Computed values

When In3PdNi2Ca6 [Cmmm] is calculated with DFT (PBEsol), the atomic volume is 23 Å³ per atom.

Experimentally, RbBr (Fm-3m) has an electronic permittivity of 2.33. Experimentally, RbBr (rock-salt, Fm-3m) has a refractive index of 1.5646 (at 486 nm). We ran DFT (r2SCAN) on RbBr [P63/mmc] and found that its mean electronic dielectric constant ε∞ is 2.409, its isotropically averaged refractive index n(λ → ∞) is 1.552 and its birefringence Δn (ne − no) is 0.027.

When ZrSc4C4 [I4/m] is calculated with SevenNet-0 (machine-learned potential), the ΔHf is -0.6 eV atom⁻¹.

When Y3ZnN [Pm-3m] is calculated with DFT (PBEsol), the ΔHf is -0.9 eV atom⁻¹.

We ran DFT (r2SCAN) on Pd2CaPSi [I4mm] and found that its ab-plane electron-phonon resistivity at 300 K is 36.69 uOhm cm, its e-ph resistivity at 300 K (I ∥ c) is 15.28 uOhm cm, its λep is 0.448 and its electronic mean free path at T = 300 K is 7.318 nm.

We ran DFT (PBEsol) on MgCa2Te3 [P-3m1] and found that its static dielectric constant is 15.

We ran DFT (r2SCAN) on Mg5S2Te3 [I-4m2] and found that its ρ_calc is 3.280 g/cc, its average nearest-neighbor distance ⟨dNN⟩ is 2.634 angstrom, its a-axis lattice constant is 4.397 angstrom, its c-axis length is 29.77 angstrom and its mean Mg-site bond distance (CN = 4) is 2.663 angstrom.

When omega-titanium (+2.4% [1-100] uniaxial strain) is calculated with DFT (PBEsol), the average vF is 2.127 10⁵ m/s, the strain energy per atom is 4.609 meV atom⁻¹ and the uniaxial stress (tension positive) is 3.755 GPa.

Experiment gives LaHO2 (P21/m) a density of 5.36 g/cm³ (monoclinic). We ran DFT (r2SCAN) on LaHO2 [P2_1/m] and found that its ρ_calc is 5.308 g/cc, its average nearest-neighbor distance ⟨dNN⟩ is 1.683 angstrom, its a-axis lattice constant is 4.447 angstrom, its unit cell dimension b is 3.943 angstrom, its c-axis length is 6.425 angstrom and its lattice angle β of the conventional cell is 107.3 deg.

We ran HISS+SOC on Au3AgCu2 [P4/mmm] (remark: doubtful: it relaxed to a cell whose proportions differ from the given one's by over 8%) and found that its mean density of states in a window of roughly ±0.2 eV centred on EF is 0.228 states/eV per atom.

When ZnRhIrTa [I-4m2] is calculated with DFT (PBEsol), the mean density of states in a window of roughly ±0.2 eV centred on EF is 0.295 states/eV per atom, the average vF is 7.093 10⁵ m/s, the G_VRH is 99.01 GPa, the Young's modulus (Voigt–Reuss–Hill average) is 263.5 GPa, the elastic constant C11 is 331.7 GPa and the elastic constant C12 is 204.0 GPa.

We ran DFT (r2SCAN) on Cd5Se3Te2 [Imm2] and found that its ΔHf is -0.7 eV atom⁻¹.

We ran DFT (PBEsol) on ε-dititanium nitride (remark: without LO-TO splitting) and found that its highest optical phonon frequency at Γ is 658 cm-1.

When Sc2S2Se [R-3m] is calculated with SG4, the mh* (harmonic average over directions) is 0.373 mₑ.

We ran DFT (PBEsol) on Sn2Pb2Te2SSe [Cm] and found that its ΔHf is -0.4 eV atom⁻¹.

We ran hybrid DFT (HSE06) on Al2RhRu2Nb [P4mm] and found that its atomic volume is 14 Å³ per atom.

When Ir7Rh [Fm-3m] is calculated with hybrid DFT (HSE06) (remark: without LO-TO splitting), the highest optical phonon frequency at Γ is 223 cm-1.

When CrFePt2Pd2Cu2 [C222] is calculated with DFT (PBEsol) (remark: not the ground state), the ΔHf is -0.1 eV atom⁻¹.

When NbRuAl [Cmcm] (on the lattice of ZrRuAl) is calculated with DFT (PBEsol), the λep is 1.126 and the electronic mean free path at T = 300 K is 2.797 nm.

We ran DFT (PBEsol) on VPd2Ag [P4/mmm] and found that its mean density of states in a window of roughly ±0.2 eV centred on EF is 0.924 states/eV per atom, its average vF is 3.460 10⁵ m/s, its G_VRH is 67.57 GPa, its Young's modulus (Voigt–Reuss–Hill average) is 180.0 GPa, its elastic constant C11 is 302.3 GPa and its elastic constant C12 is 96.48 GPa.

When InAlBP3 [Cm] is calculated with PBEsol+D3, the atomic volume is 18 Å³ per atom.

When Sn2SiGe [Imm2] is calculated with HSE12, the ω_max(Γ) of the simulation cell is 376.8 cm-1.

We ran DFT (PBEsol) on rhombohedral nickel subselenide and found that its ab-plane electron-phonon resistivity at 300 K is 14.28 uOhm cm, its e-ph resistivity at 300 K (I ∥ c) is 15.69 uOhm cm, its λep is 0.136 and its electronic mean free path at T = 300 K is 13.39 nm.

When HfV3S3Se5 [P3m1] (on the lattice of HfSn3S3Se5) is calculated with rVV10, the lowest zone-center optical phonon frequency (negative if imaginary) is -148.3 cm-1.

When PtRh2Hf3 [P4/mmm] is calculated with PET-MAD-S 1.6 (machine-learned potential), the lowest zone-center optical phonon frequency (negative if imaginary) is 13.42 cm-1.

We ran DFT (PBEsol) on digallium pentatelluride (Ga2Te5) [I4/m] (+1.5% [100] uniaxial strain) and found that its atomic volume is 30 Å³ per atom.

When Zn3Ba3SbAs2H3 [R3] is calculated with r²SCAN+SOC, the mh* (harmonic average over directions) is 0.407 mₑ.

We ran DFT (PBEsol) on Al6P5As [P-4m2] and found that its isotropically averaged refractive index n(λ → ∞) is 2.915.

When chalcopyrite-ordered GaInAs2 is calculated with BEEF-vdW, the atomic volume is 27 Å³ per atom.

When Ga2SbAs [R3m] (4 + 4 superlattice) is calculated with DFT (r2SCAN), the ρ_calc is 5.414 g/cc, the average nearest-neighbor distance ⟨dNN⟩ is 2.523 angstrom, the a-axis lattice constant is 4.179 angstrom, the c-axis length is 81.79 angstrom, the mean As–neighbor distance (4 nearest neighbors) is 2.510 angstrom and the mean Sb–neighbor distance (4 nearest neighbors) is 2.609 angstrom.

When Pd3La4O8 [I4/mmm] is calculated with DFT (r2SCAN), the lowest zone-center optical phonon frequency (negative if imaginary) is 21.16 cm-1.

We ran DFT (r2SCAN) on iron trialuminide (FeAl3) [P4_2/mnm] and found that its atomic volume is 15 Å³ per atom.